{"formula": "NbHSe2", "sg": "R3m", "xc": "r2SCAN+rVV10", "V/N [A^3/atom]": 17.0}
{"formula": "ThRh3B", "sg": "Pm-3m", "xc": "r²SCAN", "ρ [g/cm³]": 11.91, "cohesive energy per atom [eV atom⁻¹]": 6.62, "DOS at E_F [per eV per atom]": 0.078}
{"formula": "LiBi2NbO6", "sg": "R3", "xc": "G0W0 with spin-orbit coupling", "calculated energy gap [eV]": 3.95}
{"formula": "Pb3O2(OH)2", "sg": "P-421c", "xc": "r2SCAN+rVV10", "ρ [g/cm³]": 7.81, "decomposition energy (negative if stable) [meV/atom]": -7, "cohesive energy per atom [eV atom⁻¹]": 4.03, "expt.": "density = 7.592 g/cm³ (given as specific gravity)"}